Crystal  Space group  Case  Functional  Remark  Result
rhombohedral CsLuTe₂  R3̄m, #166  neutral Te self-interstitial (Teᵢ), 28-atom cell, from the pure elements  PBEsol  -  E_form 1.60 eV
Pd2In  C2/m  (110) surface, 11.1 Å film  BEEF-vdW  doubtful: it includes the strain energy of another functional's geometry  E_surf 1.24 J/m2
triclinic CaGe₂O₅  -  substitutional Mg impurity at the Ca site (Mg_Ca), 1 in 4  HSE06  -  lattice constant a 5.345 Å; b lattice parameter 5.537 Å; unit cell dimension c 6.897 Å; mean distance between the dopant and its 8 nearest neighbours 2.440 Å; per-atom volume change ΔV/V0 -2.280 %
orthorhombic ordered W₀.₅Mo₀.₅Te₂  Cmm2, #35  2D sheet, 2 layers  rev-vdW-DF2  -  VBM depth below vacuum 4.83 eV